Computed values

| Crystal | Symmetry | Case | Method | Remark | Isotropic part of the nitrogen-14 hyperfine tensor [MHz] | ¹⁴N dipolar HFCC A_dip (A∥ = A_iso + 2A_dip) [MHz] | ¹⁴N quadrupole coupling constant e²qQ/h [MHz] | Atomic spin population (Voronoi partitioning) [electrons] |
|---|---|---|---|---|---|---|---|---|
| hexagonal BN | - | O_N-Al_B, at the measured lattice, charge 0, spin 1/2, about Cs symmetry, nucleus: N with 2 B at 1.40 to 1.42 Å and 1 Al at 1.78 Å, 3.66 Å from the atom with the most spin, mean of 2 alike | DD-PBE0 on HSE06 geometries | - | 2.68 | 0.46 | -1.83 | 0.007 |
| wurtzite GaN | P63mc | Fe on Ga's site next to Li on Ga's site, charge +1, spin 3, about Cs symmetry, nucleus: N with 1 Fe at 1.84 Å, 2 Ga at 1.96 Å and 1 Li at 2.04 Å, 1.84 Å from the atom with the most spin | DD-PBE0 on HSE06 geometries | may be spin-contaminated | 2.05 | -2.96 | 2.95 | -0.121 |
| AlN | - | V_N-Ga_Al, charge 0, spin 1/2, about C1 symmetry, nucleus: N with 4 Al at 1.88 to 1.90 Å, 4.79 Å from the atom with the most spin | PBEsol on HSE06 geometries | - | 16.0 | 1.69 | -0.12 | 0.041 |
| β-Si3N4 | - | Ti_Si-Si_N, charge +3, spin 1, on the N site with 3 Si at a mean 1.74 Å, about Cs symmetry, nucleus: N with 3 Si at 1.74 to 1.78 Å and 1 Ti at 2.59 Å, 2.59 Å from the atom with the most spin, mean of 2 alike | DD-PBE0 on HSE06 geometries | - | 2.32 | 0.39 | -1.69 | 0.018 |